Computed values

crystal  system  method  remark  result
a shorted capacitor of polar (Pca21) Hf0.5Zr0.5O2 (001) on Ti-ended TiN(111) and under Ta-ended TaN(111)  8 cation planes thick, ordered alloy, rock-salt TiN and rock-salt TaN strained to fit the film, abrupt single-domain model, polarization counted from cubic fluorite, polarized away from the top interface  RPBE on r²SCAN+rVV10 geometries  the same calculation in HSE06 missed its lab check; an electrode reconstructed; the film became distorted at an interface  electron injection barrier at the electrode from which the polarization points away 0.87 eV; conduction-band offset from the electrode Fermi level (P toward the interface) 0.29 eV; EF − EV at the interface that the polarisation points away from 3.25 eV; p-type Schottky barrier with polarisation pointing towards the interface 3.83 eV
polar Pca2_1 Hf₀.₅Zr₀.₅O₂(001) slab between the Ti faces of two TiN(111) electrodes shorted together  8 cation planes thick, ordered alloy, rock-salt TiN strained to fit the film, abrupt single-domain model, polarization counted from cubic fluorite, with W in place of all the outermost cations and 1 O added for each outermost cation at its top interface, polarized toward the top interface  TASK on r²SCAN+rVV10 geometries  the same calculation in HSE06 missed its lab check; sensitive to spin  electron injection barrier at the electrode from which the polarization points away 1.35 eV; conduction-band offset from the electrode Fermi level (P toward the interface) 2.61 eV; EF − EV at the interface that the polarisation points away from 4.06 eV; p-type Schottky barrier with polarisation pointing towards the interface 2.79 eV
a shorted capacitor of polar (Pca21) Hf0.5Zr0.5O2 (001) between Mo(110) electrodes  8 cation planes thick, ordered alloy, bcc Mo strained to fit the film, abrupt single-domain model, polarization counted from cubic fluorite, with Zn in place of all the outermost cations and 1 O removed for each outermost cation at its top interface, polarized away from the top interface  HSE06 band edges on the r²SCAN+rVV10 line-up  this method missed its lab check  electron injection barrier at the electrode from which the polarization points away 2.82 eV; conduction-band offset from the electrode Fermi level (P toward the interface) 1.80 eV; EF − EV at the interface that the polarisation points away from 2.97 eV; p-type Schottky barrier with polarisation pointing towards the interface 3.99 eV
a shorted capacitor of wurtzite Al0.67Sc0.33N (0001) between Mo(110) electrodes  8 cation planes thick, ordered alloy with zigzag chains of the rarer cation, bcc Mo strained to fit the film, single domain, with 1/3 F added for each outermost cation at its top interface, polarized away from the top interface  RPBE on r²SCAN+rVV10 geometries  the same calculation in HSE06 missed its lab check; an interface reacted  electron injection barrier at the electrode from which the polarization points away 0.95 eV; conduction-band offset from the electrode Fermi level (P toward the interface) 1.23 eV; EF − EV at the interface that the polarisation points away from 1.96 eV; p-type Schottky barrier with polarisation pointing towards the interface 1.68 eV
polar Pca2_1 Hf₀.₅Zr₀.₅O₂(001) slab between the Ti faces of two TiB₂(0001) electrodes shorted together  8 cation layers thick, ordered alloy, AlB₂-type TiB₂ strained to match the film, abrupt interfaces, single domain, polarization relative to cubic fluorite  PBEsol on r²SCAN+rVV10 geometries  the same calculation in HSE06 missed its lab check; a band edge is near the Fermi level in r2SCAN+rVV10, so carriers may spill into the film; electrons in the film probably pin an interface's barrier  conduction-band offset from the electrode Fermi level (P toward the interface) 0.15 eV
a shorted capacitor of wurtzite Zn0.67Mg0.33O (0001) between Al-ended NiAl(001) electrodes  8 cation planes thick, ordered alloy with zigzag chains of the rarer cation, CsCl-type NiAl strained to fit the film, single domain  PBEsol on r²SCAN+rVV10 geometries  the same calculation in HSE06 missed its lab check; an interface reacted; sensitive to the k-mesh; carriers spilled into the film in r2SCAN+rVV10, so barriers and fields reflect a pinned band edge, not the interface  electron injection barrier at the electrode from which the polarization points away -0.61 eV; conduction-band offset from the electrode Fermi level (P toward the interface) -0.31 eV; EF − EV at the interface that the polarisation points away from 2.22 eV; p-type Schottky barrier with polarisation pointing towards the interface 1.93 eV
a shorted capacitor of polar (Pca21) ZrO2 (001) between Mo(110) electrodes  8 cation planes thick, bcc Mo strained to fit the film, abrupt single-domain model, polarization counted from cubic fluorite, with 1/2 O added for each outermost cation at its top interface, polarized away from the top interface  RPBE on r²SCAN+rVV10 geometries  the same calculation in HSE06 missed its lab check  electron injection barrier at the electrode from which the polarization points away 1.09 eV; conduction-band offset from the electrode Fermi level (P toward the interface) 1.29 eV; EF − EV at the interface that the polarisation points away from 2.85 eV; p-type Schottky barrier with polarisation pointing towards the interface 2.65 eV
shorted capacitor with a tetragonal BaTiO₃ (001) ferroelectric layer (P4mm) on SrRuO₃(001) and under SrVO₃(001), each electrode SrO-terminated at the film  17 cation planes thick, ending in TiO2, cubic perovskite SrRuO3 and cubic perovskite SrVO3 strained to fit the film, abrupt single-domain model, polarized away from the top interface, reached by spontaneous reversal from the opposite polarity  PBEsol on r²SCAN+rVV10 geometries  the same calculation in HSE06 missed its lab check; sensitive to spin; a band edge is near the Fermi level in r2SCAN+rVV10, so carriers may spill into the film  electron injection barrier at the electrode from which the polarization points away 0.38 eV; conduction-band offset from the electrode Fermi level (P toward the interface) 0.02 eV; EF − EV at the interface that the polarisation points away from 1.44 eV; p-type Schottky barrier with polarisation pointing towards the interface 1.79 eV
FE Hf₀.₅Zr₀.₅O₂(111) (Pca2_1) between (111)-oriented platinum plates with no voltage across them  6 cation planes thick, ordered alloy, fcc Pt strained to fit the film, abrupt single-domain model, polarization counted from cubic fluorite, with 1/2 H added for each outermost cation at its top interface, polarized away from the top interface  RPBE on r²SCAN+rVV10 geometries  the same calculation in HSE06 missed its lab check  electron injection barrier at the electrode from which the polarization points away 1.86 eV; conduction-band offset from the electrode Fermi level (P toward the interface) 2.10 eV; EF − EV at the interface that the polarisation points away from 2.26 eV; p-type Schottky barrier with polarisation pointing towards the interface 2.02 eV
a shorted capacitor of polar (Pca21) ZrO2 (111) between Ru(0001) electrodes  6 cation planes thick, hcp Ru strained to fit the film, abrupt single-domain model, polarization counted from cubic fluorite, with 1/2 N added for each outermost cation at its top interface, polarized away from the top interface  HSE06 band edges on the r²SCAN+rVV10 line-up  this method missed its lab check  electron injection barrier at the electrode from which the polarization points away 2.32 eV; conduction-band offset from the electrode Fermi level (P toward the interface) 2.29 eV; EF − EV at the interface that the polarisation points away from 3.20 eV; p-type Schottky barrier with polarisation pointing towards the interface 3.23 eV
a shorted capacitor of wurtzite Al0.67Sc0.33N (0001) between Ti-ended TiN(111) electrodes  8 cation planes thick, ordered alloy with zigzag chains of the rarer cation, rock-salt TiN strained to fit the film, abrupt single-domain model, with 1/3 N removed and 1/3 O added for each outermost cation at its top interface, polarized toward the top interface  RPBE on r²SCAN+rVV10 geometries  the same calculation in HSE06 missed its lab check; the electrode is strained by up to 5.6%  electron injection barrier at the electrode from which the polarization points away 0.55 eV; conduction-band offset from the electrode Fermi level (P toward the interface) 0.73 eV; EF − EV at the interface that the polarisation points away from 2.41 eV; p-type Schottky barrier with polarisation pointing towards the interface 2.23 eV
shorted capacitor of tetragonal (P4mm) PbZr0.5Ti0.5O3 (001) between Ru(0001) electrodes  11 cation planes thick, ending in PbO, ordered alloy, hcp Ru strained to fit the film, single domain  r²SCAN+rVV10  the same calculation in HSE06 missed its lab check; an interface reacted  electron injection barrier at the electrode from which the polarization points away 0.78 eV; conduction-band offset from the electrode Fermi level (P toward the interface) 1.44 eV; EF − EV at the interface that the polarisation points away from 2.01 eV; p-type Schottky barrier with polarisation pointing towards the interface 1.35 eV